First-principles data

We ran r2SCAN meta-GGA on CaRh2PdB (P4/mmm) and found that its ħω_p (intraband, unscreened) is 3.78 eV, its unscreened plasma energy (minimum over polarisation directions) is 3.61 eV, its energy of the lowest plasmon mode is 13.53 eV, its αs (opaque sample) is 44 %, its daylight transmission at 10 nm thickness is 19 % and its spectral width of the indefinite-permittivity range is 0.00 eV.

We ran r2SCAN meta-GGA on Y4Pd15Sb (P4/mmm) and found that its ħω_p (intraband, unscreened) is 3.37 eV, its unscreened plasma energy (minimum over polarisation directions) is 2.88 eV, its energy of the lowest plasmon mode is 9.52 eV, its αs (opaque sample) is 48 %, its daylight transmission at 10 nm thickness is 22 % and its spectral width of the indefinite-permittivity range is 0.00 eV.

When Ca6Au5Sb (Immm) is calculated with r2SCAN meta-GGA, the ħω_p (intraband, unscreened) is 3.98 eV, the unscreened plasma energy (minimum over polarisation directions) is 3.24 eV, the energy of the lowest plasmon mode is 10.61 eV, the plasmonic quality factor −ε1/ε2 at 633 nm is 0.37, the αs (opaque sample) is 40 % and the daylight transmission at 10 nm thickness is 40 %.

We ran r2SCAN meta-GGA on CaY5Se6 (C2/m) and found that its ħω_p (intraband, unscreened) is 4.49 eV, its unscreened plasma energy (minimum over polarisation directions) is 4.07 eV, its energy of the lowest plasmon mode is 2.48 eV, its width of the transparency window above the plasmon is 0.00 eV, its plasmonic quality factor −ε1/ε2 at 633 nm is 2.4 and its αs (opaque sample) is 34 %.

When UNI (P4/nmm) is calculated with r2SCAN+rVV10, the ħω_p (intraband, unscreened) is 0.89 eV, the unscreened plasma energy (minimum over polarisation directions) is 0.19 eV, the αs (opaque sample) is 76 %, the daylight transmission at 10 nm thickness is 76 % and the interband ε2 averaged over 800–2500 nm is 6.0.

We ran r2SCAN meta-GGA on CaYS2 (P4/mmm) and found that its ħω_p (intraband, unscreened) is 4.97 eV, its unscreened plasma energy (minimum over polarisation directions) is 4.73 eV, its energy of the lowest plasmon mode is 2.25 eV, its width of the transparency window above the plasmon is 1.76 eV, its plasmonic quality factor −ε1/ε2 at 633 nm is 1.3 and its αs (opaque sample) is 43 %.

We ran r2SCAN meta-GGA on La2HfCo (Pnma) and found that its ħω_p (intraband, unscreened) is 1.97 eV, its unscreened plasma energy (minimum over polarisation directions) is 1.81 eV, its energy of the lowest plasmon mode is 11.20 eV, its plasmonic quality factor −ε1/ε2 at 633 nm is 0.26, its αs (opaque sample) is 36 % and its daylight transmission at 10 nm thickness is 19 %.

We ran r2SCAN meta-GGA on Ti3Nb2Ge3 (P63/mcm) and found that its ħω_p (intraband, unscreened) is 2.62 eV, its unscreened plasma energy (minimum over polarisation directions) is 1.85 eV, its energy of the lowest plasmon mode is 19.02 eV, its αs (opaque sample) is 44 %, its daylight transmission at 10 nm thickness is 24 % and its spectral width of the indefinite-permittivity range is 0.00 eV.

When YMg6Ni6 (Immm) is calculated with r2SCAN meta-GGA, the ħω_p (intraband, unscreened) is 3.74 eV, the unscreened plasma energy (minimum over polarisation directions) is 3.00 eV, the energy of the lowest plasmon mode is 12.33 eV, the plasmonic quality factor −ε1/ε2 at 633 nm is 0.64, the αs (opaque sample) is 35 % and the daylight transmission at 10 nm thickness is 33 %.

We ran r2SCAN meta-GGA on Ni5CuB2 (Immm) and found that its ħω_p (intraband, unscreened) is 4.44 eV, its unscreened plasma energy (minimum over polarisation directions) is 3.99 eV, its energy of the lowest plasmon mode is 10.95 eV, its plasmonic quality factor −ε1/ε2 at 633 nm is 0.22, its αs (opaque sample) is 38 % and its daylight transmission at 10 nm thickness is 28 %.

We ran r2SCAN meta-GGA on Mn3Ni (Fm-3m) and found that its ħω_p (intraband, unscreened) is 5.14 eV, its energy of the lowest plasmon mode is 14.50 eV, its αs (opaque sample) is 44 %, its daylight transmission at 10 nm thickness is 27 % and its interband ε2 averaged over 800–2500 nm is 25.

We ran r2SCAN meta-GGA on Mn2Al (Cmcm) and found that its ħω_p (intraband, unscreened) is 4.43 eV, its unscreened plasma energy (minimum over polarisation directions) is 3.60 eV, its energy of the lowest plasmon mode is 16.74 eV, its αs (opaque sample) is 44 %, its daylight transmission at 10 nm thickness is 24 % and its spectral width of the indefinite-permittivity range is 0.00 eV.

We ran r2SCAN meta-GGA on V3NiRu4 (I4/mmm) and found that its ħω_p (intraband, unscreened) is 3.83 eV, its unscreened plasma energy (minimum over polarisation directions) is 3.77 eV, its energy of the lowest plasmon mode is 10.63 eV, its plasmonic quality factor −ε1/ε2 at 633 nm is 0.05, its αs (opaque sample) is 33 % and its daylight transmission at 10 nm thickness is 9 %.

We ran r2SCAN meta-GGA on Sr2CaPt4Sn3 (P-4m2) and found that its ħω_p (intraband, unscreened) is 3.84 eV, its unscreened plasma energy (minimum over polarisation directions) is 3.04 eV, its energy of the lowest plasmon mode is 11.97 eV, its plasmonic quality factor −ε1/ε2 at 633 nm is 0.21, its αs (opaque sample) is 42 % and its daylight transmission at 10 nm thickness is 41 %.

When Ba2Pd4Sb3P (P-4m2) is calculated with r2SCAN meta-GGA, the ħω_p (intraband, unscreened) is 3.97 eV, the unscreened plasma energy (minimum over polarisation directions) is 1.64 eV, the energy of the lowest plasmon mode is 12.15 eV, the plasmonic quality factor −ε1/ε2 at 633 nm is 0.66, the αs (opaque sample) is 42 % and the daylight transmission at 10 nm thickness is 56 %.

We ran r2SCAN meta-GGA on Ta6Nb5 (C2/m) and found that its ħω_p (intraband, unscreened) is 7.09 eV, its unscreened plasma energy (minimum over polarisation directions) is 6.83 eV, its plasmonic quality factor −ε1/ε2 at 633 nm is 0.28, its αs (opaque sample) is 31 %, its daylight transmission at 10 nm thickness is 33 % and its interband ε2 averaged over 800–2500 nm is 14.

We ran r2SCAN meta-GGA on Ba2IrPdGe (P4/nmm) and found that its ħω_p (intraband, unscreened) is 2.17 eV, its unscreened plasma energy (minimum over polarisation directions) is 1.36 eV, its energy of the lowest plasmon mode is 9.87 eV, its αs (opaque sample) is 57 %, its daylight transmission at 10 nm thickness is 37 % and its spectral width of the indefinite-permittivity range is 0.00 eV.

We ran r2SCAN meta-GGA on TiRhPdAl (I-4m2) and found that its ħω_p (intraband, unscreened) is 2.42 eV, its unscreened plasma energy (minimum over polarisation directions) is 1.90 eV, its energy of the lowest plasmon mode is 13.06 eV, its αs (opaque sample) is 47 %, its daylight transmission at 10 nm thickness is 21 % and its spectral width of the indefinite-permittivity range is 0.00 eV.

We ran r2SCAN meta-GGA on ZrTiMoCu (F-43m) and found that its ħω_p (intraband, unscreened) is 4.44 eV, its energy of the lowest plasmon mode is 14.53 eV, its plasmonic quality factor −ε1/ε2 at 633 nm is 0.18, its αs (opaque sample) is 37 %, its daylight transmission at 10 nm thickness is 21 % and its interband ε2 averaged over 800–2500 nm is 55.

When ScNiAs2 (P4/nmm) is calculated with r2SCAN meta-GGA, the ħω_p (intraband, unscreened) is 4.27 eV, the unscreened plasma energy (minimum over polarisation directions) is 3.09 eV, the energy of the lowest plasmon mode is 18.35 eV, the plasmonic quality factor −ε1/ε2 at 633 nm is 0.35, the αs (opaque sample) is 37 % and the daylight transmission at 10 nm thickness is 28 %.

When TaNiPd (Cmcm) is calculated with r2SCAN meta-GGA, the ħω_p (intraband, unscreened) is 4.39 eV, the unscreened plasma energy (minimum over polarisation directions) is 2.83 eV, the energy of the lowest plasmon mode is 12.43 eV, the αs (opaque sample) is 43 %, the daylight transmission at 10 nm thickness is 19 % and the spectral width of the indefinite-permittivity range is 0.00 eV.

We ran r2SCAN meta-GGA on FeNi (C2/m) and found that its ħω_p (intraband, unscreened) is 6.55 eV, its unscreened plasma energy (minimum over polarisation directions) is 6.09 eV, its energy of the lowest plasmon mode is 12.03 eV, its plasmonic quality factor −ε1/ε2 at 633 nm is 0.31, its αs (opaque sample) is 34 % and its daylight transmission at 10 nm thickness is 20 %.

We ran r2SCAN meta-GGA on BaMg2PtSi (I4mm) and found that its ħω_p (intraband, unscreened) is 3.93 eV, its unscreened plasma energy (minimum over polarisation directions) is 2.91 eV, its energy of the lowest plasmon mode is 11.13 eV, its plasmonic quality factor −ε1/ε2 at 633 nm is 0.09, its αs (opaque sample) is 46 % and its daylight transmission at 10 nm thickness is 25 %.

When HfZrCo2 (P4/mmm) is calculated with r2SCAN meta-GGA, the ħω_p (intraband, unscreened) is 4.79 eV, the energy of the lowest plasmon mode is 14.55 eV, the αs (opaque sample) is 50 %, the daylight transmission at 10 nm thickness is 27 %, the spectral width of the indefinite-permittivity range is 0.00 eV and the interband ε2 averaged over 800–2500 nm is 17.